- monoclinic ScInAl2N4 (space group C2/m, No. 12): PET-OMat-S (machine-learned potential) K0 199 GPa
- monoclinic VPtGe (space group P21/m, No. 11), biaxial ε∥ = +3%, (100) plane: r2SCAN lowest Γ-point phonon frequency excluding acoustic modes (imaginary reported as negative) 81.78 cm⁻¹